First-principles data

At the hybrid DFT (HSE06) level, a (11-20) slab of Ga1 N1 Ti2 (thickness ≈ 9 Å, indices referred to the ordered cell) shows a calculated bandgap energy of 0.00 eV.

According to DFT (LDA), the (100) face of Mn1 Ni3 [I4/mmm, no. 139] (7.0 Å slab) (remark: not the ground state) has a vacuum work function of 4.96 eV.

According to DFT (LDA), molybdenum pentafluoride [C2/c, no. 15] has a largest local spin magnetic moment μ_spin of 0.771 μB.

At the PBEsol+DMFT level, O5 Ru1 W1 [Amm2, no. 38] shows a largest long-lived d-shell local moment in the paramagnetic state of 0.206 μB and an instantaneous d-shell moment (maximum over sites) of 1.543 μB.

At the DFT (PBEsol) level, the (100) face of Mg4 Sc1 Se5 [I4/mmm, no. 139] (3.8 Å slab) shows a surface energy per unit area of 0.70 J/m².

At the hybrid DFT (HSE06) level, the (100) face of Br4 Ca1 Tl2 [C2/m, no. 12] (12.2 Å slab) shows a calculated bandgap energy of 4.33 eV.

According to N12-SX, Au1 O6 Sc3 [P-1, no. 2] has a calculated minimum direct energy gap of 3.947 eV.

According to DFT (PBEsol), the (11-20) surface of BaPtBi [P63/mmc] (7.0 Å film) has a vacuum work function of 3.52 eV.

At the DFT (LDA) level, a 2D sheet of B1 O3 Sb1 shows an ionization potential (IP) of 6.26 eV.

According to DFT (PBEsol), the (010) face of Ca1 Cl1 Cs2 I3 [Immm, no. 71] (12.1 Å slab) has an ionization potential (IP) of 5.62 eV.

According to rVV10, the V_Pt^× defect (site 3 of 3) in Hf1 Pt3 Se6 Te2 [P3m1, no. 156] (36-atom supercell) has an electronic density of states near the Fermi level (within about 0.4 eV) of 0.409 states/eV per atom.

According to DFT (PBEsol), Ag1 Cr4 Se6 Te2 Zn1 [R3m, no. 160] has an electronic density of states near the Fermi level (within about 0.4 eV) of 0.303 states/eV per atom, a spin polarization ratio near the Fermi energy of 64.72 %, a largest local spin magnetic moment μ_spin of 2.930 μB and a Cr4AgZnTe8–Cr4AgZnSe8 mixing energy (F-43m endmembers as reference) of 15.34 meV/atom.